First-principles data

Q: What does HSE give for a (0 0 1)-oriented AgMn₂Pd₆ surface [No. 12] (7.8 Å thin film) (remark: not the ground state)?
A: The work function is 4.71 eV.

Task: estimate the SG4 result for the (10-10) surface of CoNiAs [P-62m] (20.8 Å film).
Answer: work function 4.69 eV

Q: What does MGGAC give for a (0 0 1)-oriented Ba₂O₄Ta surface [No. 139] (13.3 Å thin film)?
A: The work function is 2.79 eV.

Q: What does r²SCAN give for a (0 1 0)-oriented AlNb₅ surface [No. 65] (20.4 Å thin film)?
A: The work function is 4.80 eV.